First-principles data

InGaAlAs3 (010) in Imm2, film thickness 8.3 Å
functional: PET-MAD-S 1.6 (machine-learned potential)
γ_surf: 0.67 J m⁻²

half-Heusler TaFeSb (110), film thickness 10.5 Å
functional: PBE
remark: doubtful
γ_surf: 2.04 J m⁻²

ordered Hf0.5Ti0.5S2 (010) in Pc, film thickness 6.2 Å
functional: revPBE
remark: doubtful: it includes the strain energy of another functional's geometry
γ_surf: 0.04 J m⁻²

MgScPtSi (10-10) in P6_3mc, film thickness 7.5 Å
functional: PBEsol
γ_surf: 1.63 J m⁻²

TiSiC2 (11-20) in P3m1, film thickness 8.0 Å
functional: MACE-MPA-0 (machine-learned potential)
γ_surf: 1.84 J m⁻²

titanium monoarsenide (11-20) in P6_3/mmc, film thickness 3.6 Å
functional: PET-OMat-S (machine-learned potential)
γ_surf: 0.89 J m⁻²

Heusler ScCu2In in Fm-3m, (110) surface, 4.5 Å film
functional: PBE
γ_surf: 1.21 J m⁻²

hexagonal lanthanum(III) oxide (11-20) in P-3m1, film thickness 9.8 Å
functional: LDA
remark: doubtful: it includes the strain energy of another functional's geometry
γ_surf: 1.25 J m⁻²

Zr2CSe (11-20) in R-3m, film thickness 3.5 Å
functional: PBEsol
γ_surf: 1.69 J m⁻²

L10 TiGa (110) in P4/mmm, film thickness 21.6 Å
functional: PBE
remark: doubtful: it includes the strain energy of another functional's geometry
γ_surf: 1.37 J m⁻²

zinc blende gallium monoarsenide (110) in F-43m, film thickness 8.1 Å
functional: r2SCAN
remark: doubtful: it includes the strain energy of another functional's geometry
γ_surf: 0.71 J m⁻²
experimental value: surface energy 0.86 J/m² (zinc-blende, (110) face)

TiRhCoAl (110) in P4mm, film thickness 4.2 Å
functional: PBEsol
γ_surf: 1.98 J m⁻²

CoAl5 (001) in P2/m, film thickness 13.0 Å
functional: PBE
remark: doubtful: it includes the strain energy of another functional's geometry
γ_surf: 0.94 J m⁻²

w-boron nitride (11-20) in P6_3mc, film thickness 7.6 Å
functional: r2SCAN
remark: doubtful: it includes the strain energy of another functional's geometry
γ_surf: 2.38 J m⁻²

MgCdZn2O4 (010) in Amm2, film thickness 11.8 Å
functional: PBEsol
γ_surf: 2.41 J m⁻²

ScTaMnCo in P4mm, (110) surface, 4.3 Å film
functional: PBEsol
remark: doubtful
γ_surf: 2.24 J m⁻²

ordered ZnSe0.5Te0.5 (11-20) in P3m1, film thickness 6.3 Å
functional: PBE+D3(BJ)
remark: doubtful: it includes the strain energy of another functional's geometry
γ_surf: 0.42 J m⁻²

TiTaNbC3 (11-20) in P3m1, film thickness 4.6 Å
functional: PET-MAD-S 1.6 (machine-learned potential)
γ_surf: 3.88 J m⁻²

CoCuAl2 (010) in Cmmm, film thickness 5.6 Å
functional: PBE
remark: doubtful: it includes the strain energy of another functional's geometry
γ_surf: 1.86 J m⁻²

ordered Ga0.5Al0.5N (11-20) in P3m1, film thickness 4.8 Å
functional: PBE
γ_surf: 2.00 J m⁻²

CaMg (11-20) in R-3m, film thickness 14.8 Å
functional: PET-OMat-S (machine-learned potential)
γ_surf: 0.42 J m⁻²

beta-cobalt metal (001), film thickness 3.5 Å
functional: PBEsol
γ_surf: 2.92 J m⁻²
experimental value: Co (Fm-3m): mean surface energy 1.95 J/m² (solid at melting point)

beta-zirconium monosilicide (001) in Cmcm, film thickness 13.1 Å
functional: PBEsol
γ_surf: 2.03 J m⁻²

Ge3SSeTe (11-20) in P3m1, film thickness 9.9 Å
functional: AM05
remark: doubtful: it includes the strain energy of another functional's geometry
γ_surf: 0.31 J m⁻²